Calculations on a (100) slab of scandium indium nitride Sc₃In₂N₅ in C2/m (9.3 Å film) with PET-OMAD-S (machine-learned potential) yield a surface energy of 2.8 J/m2. Calculations on a (100) slab of TiSi (titanium monosilicide) in Cmmm (10.9 Å film) with RPBE (remark: doubtful: it includes the strain energy of another functional's geometry) yield a surface energy of 1.4 J/m2. With PET-OMat-S (machine-learned potential), we obtain for a (110) slab of chalcopyrite zinc tin phosphide (6.0 Å film) a surface energy of 0.7 J/m2. Calculations on a (100) slab of gamma-TiCu (7.7 Å film) with PBEsol yield a surface energy of 2.3 J/m2. Calculations on the (11-20) surface of In3PAs2 in P3m1 (6.4 Å film) with PBE+D3(BJ) (remark: doubtful: it includes the strain energy of another functional's geometry) yield a surface energy of 0.8 J/m2. With PET-MAD-S 1.6 (machine-learned potential), we obtain for the (0001) surface of C40 NbSi2 in P6222 (10.9 Å film) a surface energy of 2.3 J/m2. With r2SCAN, we obtain for a (001) slab of Co₂GeSi in P2₁ (13.5 Å film) (remark: doubtful: it includes the strain energy of another functional's geometry) a surface energy of 2.0 J/m2. With PBE, we obtain for a (100) slab of PdNi intermetallic in C2/m (8.7 Å film) a surface energy of 1.5 J/m2. With SCAN, we obtain for a (110) slab of fcc titanium (10.0 Å film) (remark: doubtful: it includes the strain energy of another functional's geometry) a surface energy of 2.1 J/m2. In the lab, Ti (phase not stated) shows a mean surface energy of 1.7 J/m² (high temperature, printed temperature unit doubtful). Calculations on a (111) slab of fluorite-type PtSn₂ in Fm3̄m (15.1 Å film) with PBEsol (remark: doubtful: it includes the strain energy of another functional's geometry) yield a surface energy of 0.6 J/m2. With WC, we obtain for a (112̄0) slab of Li₃AgPCl in R3m (10.6 Å film) (remark: doubtful: it includes the strain energy of another functional's geometry) a surface energy of 0.3 J/m2. With PBEsol, we obtain for a (001) slab of LiInO₂ (lithium indium oxide) in I4₁/amd (7.0 Å film) a surface energy of 0.9 J/m2.